Simulation summary

LiMgIn3P4 (space group I222) by hybrid DFT (HSE06) => calculated smallest direct gap 1.77 eV
columbite TiO2 by HSE06+D3 => calculated smallest direct gap 4.35 eV, density 4.46 g/cm³ [lab value: density = 4.37 g/cm³ (srilankite); TiO2 (anatase, I41/amd): smallest direct gap = 3.5 eV]
OsAs2P2 (space group P21/c, No. 14) by hybrid DFT (HSE06) => calculated smallest direct gap 1.10 eV
W2K2O7 (space group P21/c, No. 14) by r2SCANh => calculated smallest direct gap 4.31 eV, calculated band gap with SOC 3.67 eV, density 5.81 g/cm³, energy relative to competing phases -21 meV per atom